[HISS] an N dangling bond (backed by two Si) near the interface of SiO2 on Si3N4 (model 2), 1.2 Å into the amorphous Si3N4 from interface 2 (remark: one site in one model; the same calculation in HSE06 missed its lab check): thermodynamic charge-state transition energy (0/-1) measured from the valence band top of amorphous Si3N4 = 2.13 eV